With r2SCAN+rVV10, we obtain for KInI2Br2 (Cc) a net magnetic moment of 0.00 μB/atom.
Calculations on RbF2 (C2/m, monoclinic) with r2SCAN+rVV10 yield a net magnetic moment of 0.00 μB/atom.
With DFT (r2SCAN), we obtain for Cd2LiSbTe (R3m, rhombohedral) a net magnetic moment of 0.00 μB/atom.
Calculations on Zr2TiN3 (P-3m1) with DFT (r2SCAN) yield a net magnetic moment of 0.00 μB/atom.
Calculations on LiTe7 (Pm-3m, cubic) with r2SCAN+rVV10 yield a net magnetic moment of 0.00 μB/atom.
Calculations on ordered BiBr1.5Cl1.5 (P3, trigonal) with r2SCAN+rVV10 yield a net magnetic moment of 0.00 μB/atom.
With r2SCAN+rVV10, we obtain for Bi5Hf3K (P6/mmm, hexagonal) a net magnetic moment of 0.00 μB/atom.
Calculations on Sn6AgAs2P (R-3m, rhombohedral) with r2SCAN+rVV10 yield a net magnetic moment of 0.00 μB/atom.
With r2SCAN+rVV10, we obtain for NbICl4 (C2/c, monoclinic) a net magnetic moment of 0.00 μB/atom.
Calculations on AlZnLuC2 (P3m1, trigonal) with r2SCAN+rVV10 yield a net magnetic moment of 0.00 μB/atom.
With r2SCAN+rVV10, we obtain for VTaCaO6 (P1, triclinic) a net magnetic moment of 0.00 μB/atom.
With vdW-DF-cx, we obtain for In3ScBr6 (R-3, rhombohedral) a net magnetic moment of 0.00 μB/atom.
Calculations on IrTlI6 (R-3m, rhombohedral) with rev-vdW-DF2 yield a net magnetic moment of 0.00 μB/atom.
With DFT (r2SCAN), we obtain for Na3RbHF3 (Pm-3m, cubic) a net magnetic moment of 0.00 μB/atom.
With DFT (r2SCAN), we obtain for Al4Ga2Si5P5 (R3m, rhombohedral) a net magnetic moment of 0.00 μB/atom.
With DFT (r2SCAN), we obtain for ordered PdCd0.5Zn0.5 (I4/mmm, tetragonal) a net magnetic moment of 0.00 μB/atom.